formula	symmetry	case	method	remark	result
a-In-Zn-O (cation ratio In:Zn = 1:2)	-	O atom (bonded to 1 In and 2 Zn at 1.92 to 2.07 Å), undefected host, quenched structure no. 3	HSE06 on r²SCAN geometries	such values missed their lab check; a learned potential made the glass	quadrupole coupling C_Q of ¹⁷O 4.63 MHz
Co(0001) (clean surface)	-	ordered monolayer of the phosphonic acid C18H39O3P (R-PO(OH)2 → RPO3H* + ½ H2, R = octadecyl), coverage 3.17 molecules nm⁻², 1 per surface cell	rev-vdW-DF2	this kind of calculation missed its lab check; such changes were mostly too negative	change in work function on coating -1.09 eV
Ru	P63/mmc, no. 194	C-H pair (interstitial C and interstitial H), supercell: 96 sites, separation: 2.39 Å, shared host neighbors: 3, Ru neighbors: 6 for C, 6 for H	RPBE on rescaled r²SCAN geometries	not checked against measurements	binding energy (positive if they attract) -0.112 eV
rutile SnO2	P42/mnm	interstitial Ni, charge +2, 2 unpaired electrons, no free-carrier scattering, 1e20 defects/cm³, averaged over directions	r²SCAN + T-matrix and Boltzmann transport	this method missed its lab check on dopants that give free carriers; the defect's scattering is probably a little low; leaves out scattering by the defect's spin or reorientation	lattice thermal conductivity at 300 K (with only the defect's force-constant change, as if it had no mass) 34.1 W/(m K)
cubic Y2O3	-	pair made of an Al atom occupying an Y lattice site and a vacancy on the O sublattice, charge -1, spin 1/2, on the Y site with 6 O at a mean 2.28 Å, about C1 symmetry, nucleus: Y with 5 O at 2.24 to 2.36 Å, with the most spin	HSE06 hybrid DFT	-	net spin on the atom (in its Voronoi cell) 0.223 electrons; net s spin on the atom (in its PAW sphere) 0.005 electrons; net p spin on the atom (in its PAW sphere) 0.036 electrons; net d spin on the atom (in its PAW sphere) 0.102 electrons; net f spin on the atom (in its PAW sphere) 0.003 electrons
Si(110) surface with all other sites capped by H	-	band of the wag of BH2 bonded to Ge (one mode per cell) at the reacting site after the step BH3(g) → BH2* + H* (at two bonded surface atoms (bare Ge and bare Ge)), 1.3 nm² surface cell	rev-vdW-DF2	the product may have lower forms	harmonic wavenumber 826 cm-1
defect-free single crystal of body-centered cubic W	-	tensile test along the (112) normal at 0 K with fixed in-plane lattice parameters and no shear, slip prevented by using the smallest cell, tension taken as positive	DFT (PBEsol)	-	normal stress (at 18% strain) 46.8 GPa; normal stress (at 21% strain) 49.0 GPa; normal stress (at 24% strain) 50.5 GPa; normal stress (at 27% strain) 51.5 GPa; normal stress (at 30% strain) 52.0 GPa; normal stress (at 33% strain) 52.3 GPa
GaN	P63mc, no. 186	interstitial Na at the threading mixed (a+c) dislocation, b = (1/3)⟨11-23⟩, u = [0001], gliding on (1-100), lowest-energy core of those found, linear defect density 1/(10.4 Å)	r2SCAN meta-GGA	this method missed its lab check in Si; the core shifts or is rebuilt, so it depends on the defects' spacing; may not be converged with the cell's size; the clean core glided as it trapped holes	binding energy to the dislocation (positive if they attract, Fermi level 0.5 eV above the valence band) 2.91 eV; binding energy to the dislocation (positive if they attract, Fermi level 1.99 eV above the valence band) 4.15 eV
one Cl atom on free-standing monolayer h-BN with a vacancy cluster of one B and its three nearest neighbours	-	at its landing spot on the sheet	r²SCAN+rVV10	within the noise	harmonic wavenumber of the guest with the sheet held still (3rd highest mode) 99 cm-1
Ta(110) surface, no adsorbates or surface termination groups	-	reaction SiH3(NiPr2) → SiH3* + NiPr2* (dissociative adsorption), 1.23 nm² supercell	RPBE//r²SCAN+rVV10	not checked against measurements	adsorption energy before reaction (negative if bound) -0.81 eV; reaction energy (from the separated reactants to the product, at the best site found) -1.15 eV
Mo	Im-3m	cleavage through a sheet of V on Mo sites in the (100) plane, 2.52 V per nm² or 1 per 4 primitive cells of the plane, neutral cell, cut between atomic planes 1.58 Å apart	RPBE on rescaled r²SCAN geometries	the same calculation in r2SCAN missed its lab check; may be of another magnetic state	change in the relaxed work of separation per V atom (its segregation energy from the crystal to the new surface, negative if it embrittles) 0.21 eV; relative change in the relaxed work of separation (from the pure crystal's) 1.4 %
a shorted capacitor of monoclinic (P21/c) Hf0.5Zr0.5O2 (001) between O-ended IrO2(100) electrodes	-	8 cation planes thick, ordered alloy, clamped to the polar phase's lattice, twofold axis a along the polar phase's long axis, rutile IrO2 strained to fit the film, abrupt single-domain model, at the wider of its two interfaces	r²SCAN+rVV10	not checked against measurements; the film reconstructed here	distance from the film's outermost cations to the electrode's first plane 1.81 Å; buckling of the electrode's first plane 0.55 Å; Bader charge of the nearer half of the electrode -1.36 e/nm²; mean Bader charge of the film's outermost O -1.16 e; greatest height of the film's O beyond its outermost cations 1.22 Å